Calculated properties

Al on Ga's site near the interface of amorphous SiO2 on β-Ga2O3(-201), 2.5 Å into the β-Ga2O3 from interface 1 by r²SCAN (remark: one site in one model; a metastable level in HSE06; the same calculation in HSE06 missed its lab check) -> (+1/0) trap energy level above the β-Ga2O3 valence band (ET − EV) 0.03 eV